Within SCAN, a sheet of Mo₄TeSeS₆ (remark: doubtful: it includes the strain energy of another functional's geometry) is found to have an enthalpy of mixing from the two-dimensional end members Mo₂SeS₃ and Mo₂TeS₃ of the same structure type of 1.125 meV/atom.